DFT results

La2MgO2Se2 (P-4m2, no. 115) by r2SCAN meta-GGA => elastic stiffness C11 147 GPa, elastic stiffness C12 34.3 GPa, elastic stiffness C13 42.1 GPa, elastic stiffness C33 94.8 GPa, elastic stiffness C44 31.6 GPa, elastic stiffness C66 39.4 GPa
YAg2Si2 (I4/mmm) by r2SCAN meta-GGA => elastic stiffness C11 171 GPa, elastic stiffness C12 67.2 GPa, elastic stiffness C13 74.3 GPa, elastic stiffness C33 181 GPa, elastic stiffness C44 70.1 GPa, elastic stiffness C66 53.5 GPa
CaPtPb (Pnma) by r2SCAN meta-GGA => elastic stiffness C44 31.0 GPa, elastic stiffness C55 13.9 GPa, elastic stiffness C66 22.2 GPa
Ba5Pd2Sn (I4/mcm, no. 140) by r2SCAN meta-GGA => elastic stiffness C11 37.0 GPa, elastic stiffness C12 23.0 GPa, elastic stiffness C13 17.5 GPa, elastic stiffness C33 35.5 GPa, elastic stiffness C44 13.8 GPa, elastic stiffness C66 8.2 GPa
Mg2MnTa2O8 (C2/c, no. 15) by r2SCAN+U => elastic stiffness C11 227 GPa, elastic stiffness C12 99.4 GPa, elastic stiffness C13 97.6 GPa, elastic stiffness C22 237 GPa, elastic stiffness C23 103 GPa, elastic stiffness C33 271 GPa
Cu3SiSe2S2 (C2, no. 5) by r2SCAN meta-GGA => elastic stiffness C11 128 GPa, elastic stiffness C12 70.6 GPa, elastic stiffness C13 54.8 GPa, elastic stiffness C22 103 GPa, elastic stiffness C23 69.6 GPa, elastic stiffness C33 118 GPa
K3PO3S (R3c) by r2SCAN meta-GGA => elastic stiffness C11 53.0 GPa, elastic stiffness C12 20.5 GPa, elastic stiffness C13 22.4 GPa, elastic stiffness C33 41.8 GPa, elastic stiffness C44 17.2 GPa, elastic stiffness C14 1.0 GPa
LaNi2 (I41/amd) by r2SCAN meta-GGA => elastic stiffness C11 123 GPa, elastic stiffness C12 59.7 GPa, elastic stiffness C13 82.2 GPa, elastic stiffness C33 144 GPa, elastic stiffness C44 18.5 GPa, elastic stiffness C66 21.5 GPa
Sc3IrC4 (Immm, no. 71) by r2SCAN meta-GGA => elastic stiffness C44 147 GPa, elastic stiffness C55 119 GPa, elastic stiffness C66 128 GPa
LuNiC2 (Amm2, no. 38) by r2SCAN meta-GGA => elastic stiffness C11 236 GPa, elastic stiffness C12 64.8 GPa, elastic stiffness C13 80.2 GPa, elastic stiffness C22 437 GPa, elastic stiffness C23 187 GPa, elastic stiffness C33 371 GPa
LiN3O4·2H2O (C2/c, no. 15) by r2SCAN+rVV10 => elastic stiffness C44 8.1 GPa, elastic stiffness C55 9.1 GPa, elastic stiffness C66 7.9 GPa, elastic stiffness C15 4.2 GPa, elastic stiffness C25 -0.1 GPa, elastic stiffness C35 -2.9 GPa
SnIrS3 (P2_1/m, no. 11) by r2SCAN+rVV10 => elastic stiffness C46 2.8 GPa